Computed values

1. ordered Cs0.5Rb1.5Te (space group P-4m2, no. 115): GGA-PBEsol lowest Γ-point phonon frequency excluding acoustic modes (imaginary reported as negative) 43.07 cm-1, average electronic part of the relative permittivity 3.561, long-wavelength refractive index n_∞ averaged over polarisation directions 1.887
2. titanium monofluoride (TiF) (space group R-3m, no. 166), +2% equibiaxial strain in (0001): r2SCAN+D3(BJ) lowest Γ-point phonon frequency excluding acoustic modes (imaginary reported as negative) 155.0 cm-1
3. TiPd2Zn3 (space group P4mm, no. 99): r²SCAN lowest Γ-point phonon frequency excluding acoustic modes (imaginary reported as negative) 89.37 cm-1
4. ScInAl2N4 (space group P-4m2, no. 115): r²SCAN lowest Γ-point phonon frequency excluding acoustic modes (imaginary reported as negative) 120.4 cm-1
5. Fe6PbSi (space group P4/mmm, no. 123): r²SCAN (remark: doubtful: it relaxed to a cell whose proportions differ from the given one's by over 8%) lowest Γ-point phonon frequency excluding acoustic modes (imaginary reported as negative) 39.53 cm-1
6. ZrAlSe (space group P4/nmm, no. 129), cell parameters taken from ZrGaSe: r²SCAN lowest Γ-point phonon frequency excluding acoustic modes (imaginary reported as negative) 100.7 cm-1
7. BeLiVO4 (space group I-4, no. 82), +0.75% equibiaxial strain in (100): GGA-PBEsol lowest Γ-point phonon frequency excluding acoustic modes (imaginary reported as negative) 214.9 cm-1, average electronic part of the relative permittivity 3.528, long-wavelength refractive index n_∞ averaged over polarisation directions 1.878
8. BaMgZnGa2 (space group I-4m2): MACE-MPA-0 (machine-learned potential) lowest Γ-point phonon frequency excluding acoustic modes (imaginary reported as negative) 68.99 cm-1
9. KLiCdSe2 (space group I-4m2): GGA-PBEsol lowest Γ-point phonon frequency excluding acoustic modes (imaginary reported as negative) 61.81 cm-1, average electronic part of the relative permittivity 5.423, phonon thermal conductivity along the c-axis at 300 K 0.616 W/mK, long-wavelength refractive index n_∞ averaged over polarisation directions 2.329
10. BaPdInGa (space group R3m, no. 160): N12 lowest Γ-point phonon frequency excluding acoustic modes (imaginary reported as negative) 76.33 cm-1
11. AgCd2AlTe4 (space group I-42m), +3% biaxial strain in the (001) plane: GGA-PBEsol lowest Γ-point phonon frequency excluding acoustic modes (imaginary reported as negative) 33.36 cm-1
12. Ca2SnTe3 (space group Immm), +2% uniaxial strain along [010]: r²SCAN lowest Γ-point phonon frequency excluding acoustic modes (imaginary reported as negative) -44.53 cm-1, average electronic part of the relative permittivity 10.34, long-wavelength refractive index n_∞ averaged over polarisation directions 3.216